Computed values

[HSE06-D3//r2SCAN+rVV10] HCl adsorbed on fluorinated rutile TiO2(110), with 5.2 terminal F and 5.2 bridging F per nm², coverage 0.87 per nm², intact (remark: not checked against measurements; depends on the slab's thickness; the surface is metastable, as it has a lower form): binding energy to the surface (negative if bound) = -0.25 eV